DFT (r2SCAN) run on Hf7ZrO16 (space group P-1) finished: shear modulus = 102 GPa, Young's modulus = 262 GPa
DFT (r2SCAN) run on AcZr35 (space group P-6m2) finished: shear modulus = 36 GPa, Young's modulus = 95 GPa
DFT (r2SCAN) run on Zr5Pb3O (space group P6_3/mcm) finished: shear modulus = 49 GPa, Young's modulus = 129 GPa
DFT (r2SCAN) run on CuRh2Se2S2 (space group F-43m) finished: shear modulus = 23 GPa, Young's modulus = 64 GPa